DFT results

DFT (PBEsol) run on hydroxylated α-cristobalite SiO2(101) (single silanols, 4.9 OH/nm²), band of the Si-O stretch of OH bonded to Si (mixed with the bend of OH bonded to Si; motion of the slab's own bonds; 5 modes per cell) at the reacting site before the step O-H* + Hf(NEt2)4 → O-Hf(NEt2)3* + HNEt2, 1.6 nm² supercell finished: avg. bond length (stretching bonds) = 1.641 Å